Simulation summary

## thermal ALD of Ru on Ru(0001) from Ru(hfac)2(CO)2, then N2O, doses: 10 Pa for 2 s then 100 Pa for 10 s, with 5 s purges, hfac: hexafluoroacetylacetonate
a mean-field microkinetic model on optB88-vdW//rev-vdW-DF2 (worse than guessing on published processes) results
remark: this model missed its lab check; the model has no sink for the precursor's carbon, so any that stays limits growth; no growth of Ru, with solid C favoured; that may be false, as this functional puts deposition too far uphill
net Ru growth per cycle (100 °C): 0.00 atoms/nm²